Simulation summary

Within r2SCAN ΔSCF on r2SCAN+rVV10 geometries, a surface Al atom (bonded to 5 O; 1.4 Å below the adsorbate-free surface's top heavy atom) beside intact adsorbed BCl3 on hydroxylated α-Al2O3(0001) termination with 15.3 μ-OH/nm² (coverage = 0.73/nm2) (remark: its lab check passed, but had no case like this; a bond of the surface opens) is found to have an Al 2p3/2 CLS relative to the substrate component of 0.48 eV, an Al 2p3/2 XPS shift due to initial-state effects, measured from the substrate's own peak of 0.30 eV and a final-state (screening) contribution to the Al 2p3/2 binding energy shift from the substrate line of 0.18 eV. Within RPBE ΔSCF on r2SCAN+rVV10 geometries, a surface Al atom (bonded to 6 Ni and 2 Al, and to N of the adsorbate; 0.2 Å above the adsorbate-free surface's top heavy atom) beside intact adsorbed HNEtMe on bare NiAl(110) (coverage 1.08 per nm²) (remark: its lab check passed, but had no case like this) is found to have an Al 2p3/2 CLS relative to the substrate component of 0.29 eV. Within RPBE ΔSCF on r2SCAN+rVV10 geometries, a surface Al atom (bonded to 6 Ru and 3 Al, and to Zn of the adsorbate; 0.1 Å below the adsorbate-free surface's top heavy atom; one of 2 alike) beside intact adsorbed ZnEt2 on bare RuAl(110) surface (coverage = 1.00/nm2) (remark: its lab check passed, but had no case like this; at best metastable, as a reacted form is lower) is found to have an Al 2p3/2 CLS relative to the substrate component of -0.02 eV. A surface Al atom (bonded to 4 N; 1.8 Å below the surface's top heavy atom; one of 12 alike) of AlN(0001) with 75% NH2 and 25% NH3 on the top-layer Al sites was studied in HSE06 ΔSCF on r2SCAN+rVV10 geometries (remark: its lab check passed, but had no case like this; the slab has an unscreened polarization field; the slab's own field lowers the top's lines by roughly 0.55 eV against the substrate's), where its Al 2p3/2 CLS relative to the substrate component equals -0.37 eV.